Computed values

[scalar-relativistic r2SCAN] isolated Be⁰–Al⁰ atom pair, lowest state found, classical two-body scattering using the repulsive portion of V(R), COM collision energy (remark: not checked against measurements): momentum-transfer cross section at 100 eV = 1.54 Å², momentum-transfer cross section at 300 eV = 0.732 Å², momentum-transfer cross section at 1000 eV = 0.266 Å², momentum-transfer cross section at 3000 eV = 0.0832 Å²
[scalar-relativistic MP2] isolated Cu⁰–Ga⁰ atom pair, lowest state found, classical two-body scattering using the repulsive portion of V(R), COM collision energy (remark: not checked against measurements; less sure, as one determinant describes the pair poorly): momentum-transfer cross section at 100 eV = 3.57 Å², momentum-transfer cross section at 300 eV = 2.28 Å²
[scalar-relativistic PBE0] isolated Li⁰–Y⁰ atom pair, lowest state found, classical two-body scattering using the repulsive portion of V(R), COM collision energy (remark: not checked against measurements): momentum-transfer cross section at 100 eV = 2.09 Å², momentum-transfer cross section at 300 eV = 1.04 Å², momentum-transfer cross section at 1000 eV = 0.428 Å², momentum-transfer cross section at 3000 eV = 0.156 Å²
[scalar-relativistic CCSD(T)] an isolated pair of neutral K and I atoms, lowest electronic state found, classical scattering by the repulsive part of the potential, by centre-of-mass energy (remark: not checked against measurements): momentum-transfer cross section at 100 eV = 5.13 Å², momentum-transfer cross section at 300 eV = 2.98 Å², momentum-transfer cross section at 1000 eV = 1.46 Å², momentum-transfer cross section at 3000 eV = 0.714 Å²
[scalar-relativistic CCSD(T)] isolated Cs⁰–Os⁰ atom pair, lowest state found, classical two-body scattering using the repulsive portion of V(R), COM collision energy (remark: not checked against measurements; less sure, as one determinant describes the pair poorly): momentum-transfer cross section at 300 eV = 3.84 Å², momentum-transfer cross section at 1000 eV = 2.23 Å², momentum-transfer cross section at 3000 eV = 1.25 Å²
[scalar-relativistic r2SCAN] an isolated pair of neutral Fe and I atoms, lowest electronic state found, classical scattering by the repulsive part of the potential, by centre-of-mass energy (remark: not checked against measurements): momentum-transfer cross section at 100 eV = 4.47 Å², momentum-transfer cross section at 300 eV = 2.81 Å², momentum-transfer cross section at 1000 eV = 1.51 Å², momentum-transfer cross section at 3000 eV = 0.796 Å²
[scalar-relativistic Hartree-Fock] an isolated pair of neutral Ge atoms, lowest electronic state found, classical scattering by the repulsive part of the potential, by centre-of-mass energy (remark: not checked against measurements): momentum-transfer cross section at 100 eV = 3.73 Å², momentum-transfer cross section at 300 eV = 2.35 Å², momentum-transfer cross section at 1000 eV = 1.33 Å², momentum-transfer cross section at 3000 eV = 0.680 Å²
[scalar-relativistic CCSD(T)] isolated Mg⁰–Ca⁰ atom pair, lowest state found, classical two-body scattering using the repulsive portion of V(R), COM collision energy (remark: not checked against measurements; less sure, as one determinant describes the pair poorly): momentum-transfer cross section at 100 eV = 3.27 Å², momentum-transfer cross section at 300 eV = 1.63 Å², momentum-transfer cross section at 1000 eV = 0.723 Å², momentum-transfer cross section at 3000 eV = 0.305 Å²
[scalar-relativistic MP2] an isolated pair of neutral F and Ni atoms, lowest electronic state found, classical scattering by the repulsive part of the potential, by centre-of-mass energy (remark: not checked against measurements): momentum-transfer cross section at 100 eV = 2.24 Å², momentum-transfer cross section at 300 eV = 1.29 Å², momentum-transfer cross section at 1000 eV = 0.632 Å², momentum-transfer cross section at 3000 eV = 0.290 Å²
[scalar-relativistic LDA] isolated H⁰–Rb⁰ atom pair, lowest state found, classical two-body scattering using the repulsive portion of V(R), COM collision energy (remark: not checked against measurements): momentum-transfer cross section at 100 eV = 1.07 Å², momentum-transfer cross section at 300 eV = 0.456 Å², momentum-transfer cross section at 1000 eV = 0.151 Å², momentum-transfer cross section at 3000 eV = 0.0479 Å²
[scalar-relativistic ωB97M-V] isolated As⁰–Rb⁰ atom pair, lowest state found, classical two-body scattering using the repulsive portion of V(R), COM collision energy (remark: not checked against measurements): momentum-transfer cross section at 100 eV = 4.53 Å², momentum-transfer cross section at 300 eV = 2.72 Å², momentum-transfer cross section at 1000 eV = 1.45 Å², momentum-transfer cross section at 3000 eV = 0.761 Å²
[scalar-relativistic r2SCAN] isolated Rb⁰–Tc⁰ atom pair, lowest state found, classical two-body scattering using the repulsive portion of V(R), COM collision energy (remark: not checked against measurements): momentum-transfer cross section at 100 eV = 4.77 Å², momentum-transfer cross section at 300 eV = 3.04 Å², momentum-transfer cross section at 1000 eV = 1.66 Å², momentum-transfer cross section at 3000 eV = 0.862 Å²